Computed values

Co2Cu3NiRu (Fmm2, No. 42) (I4mm chemical order, 40% hetero-pairs) was studied in DFT (r2SCAN), where its computed Eg equals 0.00 eV.

EuPt5 (P6/mmm, No. 191) was studied in PBEsol+SOC, where its magnetic moment equals 1.08 μ_B/atom.

Within rVV10, C10H8Cl2CuI2N2 (P-1, No. 2) (ε_[100] = +1%, uniaxial) is found to have a magnetic moment of 0.04 μ_B/atom.

Within DFT (r2SCAN), ordered Pb3Ge2Se2Te0.5S2.5 (Pm, No. 6) is found to have an average nearest-neighbor distance at the 6-coordinate Ge site of 2.935 Å.

GeSc2Se4 (Fd-3m, No. 227) was studied in GAM (remark: without LO-TO splitting), where its maximum zone-center phonon frequency (no LO-TO splitting) equals 251 cm^-1.

Ag9NTe3 (Pm-3m, No. 221) was studied in DFT (r2SCAN), where its DOS near EF (about ±0.4 eV) equals 0.202 states/eV per atom, its Hill-averaged shear modulus GH equals 10.18 GPa, its isotropic Young's modulus in the Voigt–Reuss–Hill (VRH) scheme equals 29.10 GPa, its c11 equals 75.01 GPa, its c12 equals 65.11 GPa and its c44 equals 16.43 GPa.

CoNiSn (F-43m, No. 216) was studied in PBEsol+DMFT (remark: not the ground state), where its long-time d-shell moment in the paramagnet (maximum over sites) equals 1.063 μ_B, its max. d-shell μ_inst equals 1.661 μ_B and its m*/m_band equals 2.472.

Within hybrid DFT (HSE06), C4Hf5S (R-3m, No. 166) is found to have a DOS near EF (about ±0.2 eV) of 0.357 states/eV per atom.

Cu2O3Sr (Pmmn, No. 59) (-0.8% biaxial strain parallel to (010)) was studied in PBEsol+DMFT, where its long-time d-shell moment in the paramagnet (maximum over sites) equals 0.791 μ_B and its max. d-shell μ_inst equals 0.919 μ_B.

Mg2O4SnZn (C2/m, No. 12) was studied in HSE06+BSE, where its 50th-percentile optical transition energy equals 4.538 eV.

Within DFT (r2SCAN), Hf6NO (R-3, No. 148) is found to have a DOS near EF (about ±0.2 eV) of 0.409 states/eV per atom, a Hill-averaged shear modulus GH of 89.22 GPa, an isotropic Young's modulus in the Voigt–Reuss–Hill (VRH) scheme of 225.5 GPa, a c11 of 267.9 GPa, a c12 of 108.5 GPa and a c13 of 100.9 GPa.

Mn4Ir3PtSn4 (P-43m) (spins up-up-down-down) was studied in BLYP, where its magnetic moment equals 0.00 μ_B/atom.

TiW4 (I4/m, No. 87) was studied in EAM (force field), where its volume equals 16.2 Å3/atom.

Within DFT (r2SCAN), Hf2ScN (P63/mmc) (remark: doubtful: it includes the strain energy of another functional's geometry) is found to have a formation energy from the elements of -0.94 eV atom⁻¹.

LiMgNaSe4Zr (P2/m, No. 10) (ε = -1.5% along [100], all other strain components zero) was studied in hybrid DFT (HSE06), where its ⟨dNN⟩ equals 2.724 Å, its shortest Zr–neighbor distance in the first coordination shell equals 2.666 Å and its largest Zr–ligand distance in the first coordination shell equals 2.721 Å.

Within TM, CuO2Pt (R-3m, No. 166) (remark: doubtful) is found to have a mean magnitude of the group velocity on the Fermi surface of 3.265 10⁵ m/s.